Calculations on VCr4Al (P4/mmm) with r2SCAN yield a 400–700 nm absorption cross section per volume of a sphere in water in the small-particle limit of 8.2 μm²/μm³ and a 700–1350 nm absorption cross section per volume of a sphere in water in the small-particle limit of 2.8 μm²/μm³.

With HSE06, we obtain for Na3LaAc2S6 (C2/m) a computed VBM–CBM gap of 3.50 eV.

Calculations on Pt$_3$RhBa$_2$Sb$_4$ (P-4m2) with r2SCAN yield a crystal density of 9.99 g/cm³.

Calculations on hannebachite (Ca$_2$(SO$_3$)$_2$·H$_2$O) with r2SCAN yield a formation energy relative to the convex hull of 62 meV per atom, an E$_{coh}$ of 4.69 eV/atom and a crystal density of 2.54 g/cm³.

With r2SCAN, we obtain for IrYbSi (Pnma) a 400–700 nm absorption cross section per volume of a sphere in water in the small-particle limit of 16 μm²/μm³ and a 700–1350 nm absorption cross section per volume of a sphere in water in the small-particle limit of 6.2 μm²/μm³.

With r2SCAN, we obtain for Ga$_2$Ir$_4$Sr$_3$ (C2/m) a modulus of elasticity in shear of 33.9 GPa, a Young modulus of 90.4 GPa, a transverse contraction ratio of 0.33, a crystal density of 9.51 g/cm³, a bulk modulus of 88.0 GPa and a universal anisotropy of 1.2.

Calculations on Cs$_2$SiH$_5$F (I4mm) with r2SCAN yield an occupation n_2p per F atom of 5.7 and a band center ε_2p − E$_{VBM}$ of occupied F states of -4.63 eV.

With r²SCAN+rVV10, we obtain for C$_{13}$H$_{19}$ClINO (P-1) an occupation n_2p per C atom of 2.8, a band center ε_2p − E$_{VBM}$ of occupied C states of -5.30 eV, an occupation n_1s per H atom of 0.6, a band center ε_1s − E$_{VBM}$ of occupied H states of -5.57 eV, an occupation n_2p per O atom of 4.5 and a band center ε_2p − E$_{VBM}$ of occupied O states of -4.20 eV.